Computed values

| formula | space group | system | method | remark | result |
|---|---|---|---|---|---|
| Al7 N8 Sc1 | Cm | substitutional antimony on the scandium site (SbSc), an ordered alloy | DD-RSH-CAM | - | distance between Sb and its nearest neighbor N in the +2 charge state 1.96 angstrom; distance of the Sb atom from the lattice site, charge +2 0.03 angstrom; distance between Sb and its nearest neighbor N in the 0 charge state 2.04 angstrom; distance of the Sb atom from the lattice site, charge 0 0.08 angstrom; distance between Sb and its nearest neighbor N in the -1 charge state 2.07 angstrom; distance of the Sb atom from the lattice site, charge -1 0.24 angstrom |
| diamond cubic Si | Fd-3m | interstitial Sc, net spin 0 μB at charge +3 and 1 μB at charge +2 | HSE06 + one-dimensional multiphonon theory | other routes probably dominate; such values missed their lab check badly, and real capture can be far faster | direct MPE hole capture cross section at room temperature (initial charge +2) 4.2e-20 cm²; direct MPE hole capture cross section at 150 K (initial charge +2) 6.7e-21 cm²; direct MPE hole capture cross section at 450 K (initial charge +2) 9.2e-20 cm²; C_p (300 K, direct multiphonon capture, defect charge q = +2 before capture) 6.6e-13 cm³/s; activation energy of the hole capture cross section near 300 K for charge state +2 0.06 eV |
| amorphous mixed oxide of indium, gallium and zinc in the atomic proportions 1:1:2 | - | In atom (neighbours O at 2.05, 2.09, 2.13, 2.17 and 2.21 Å; nearest metal Zn at 3.03 Å; 4.07 Å from the defect) at an O vacancy (charge +1; the missing O was bonded to 3 In and 1 Zn; nearest metals Zn at 1.9 Å, In at 2.1 Å, In at 2.4 Å, In at 2.7 Å and Zn at 3.6 Å) | r²SCAN | not checked against measurements; a learned potential made the glass; it may ionize in a larger cell; this method's Ga and In couplings were 30 to 70% too small in two measured radicals; the isotropic part lacks core polarization; this form is never the stable one in HSE06 | a_iso(¹¹⁵In) 260 MHz; A_min(¹¹⁵In) (hyperfine principal value of smallest magnitude) 256 MHz; principal ¹¹⁵In hyperfine coupling constant of intermediate magnitude 257 MHz; principal value of A(¹¹⁵In) with the largest magnitude 267 MHz |
| tetragonal Hf0.5Zr0.5O2:Ti (P42/nmc, Ti at 6.25% of cations) | - | clamped to the polar phase's (001) plane at 0% biaxial strain, in its own lowest orientation, one quasi-random Hf15Zr15Ti2O64 cell | DFT-LDA | not checked against measurements | mean electronic dielectric constant 5.44 |
| HfO2/SiO2 on Si(110) | - | O atom (bonded to 2 Si at 1.60 to 1.69 Å with an angle of 140°; 3.3 Å from the defect's centre; 0.7 Å into the amorphous SiO2 from the Si/SiO2 interface at the channel's upper face) at a Si dangling bond (backed by three Si, a centre of the Pb family) (charge -1; 0.4 Å into the Si from the Si/SiO2 interface at the channel's upper face) in a stack | PBEsol ΔSCF on HSE06 geometries | atoms' shifts narrowly missed their lab check; one small model of the interface | O 1s core-level shift (CLS) referenced to the same atom in the defect-free cell -0.39 eV; O 1s binding-energy shift excluding final-state screening, vs. the same atom with no defect -0.37 eV; core-hole screening contribution to the O 1s shift with respect to the same atom in the absence of the defect -0.02 eV |
| polar orthorhombic (Pca21) HfO2 with Zr on 25% of the cation sites | - | stress-free, one quasi-random Hf24Zr8O64 cell | GGA-PBEsol | not checked against measurements | mean electronic dielectric constant 5.23 |
| Ta-substituted InGaZnO4 (R3m, 25% of the Ga sublattice, 3.1×10²¹ cm⁻³) | - | crystal with Ga and Zn in separate layers, periodic array of neutral dopants, at the undoped r2SCAN lattice, no spin-orbit coupling | HSE06 on r2SCAN geometries | not checked against measurements; dopant states pin the Fermi level, so the carrier count is an estimate | mean energy of the lowest majority-spin Ta d level in the conduction band (above the valence band edge) 5.10 eV; bottom of the lowest majority-spin Ta d level in the conduction band (above the valence band edge) 4.84 eV; top of the lowest majority-spin Ta d level in the conduction band (above the valence band edge) 5.26 eV; occupancy of the lowest majority-spin Ta d level in the conduction band 34 %; share on Ta of the lowest majority-spin Ta d level in the conduction band 66 % |
| the Σ31 (7-32)[11-2] symmetric tilt grain boundary in fcc Cu | - | - | r²SCAN | a lower structure may exist; may depend on the cell's size | radius of the largest interstitial hole, to the nearest nucleus 1.95 angstrom |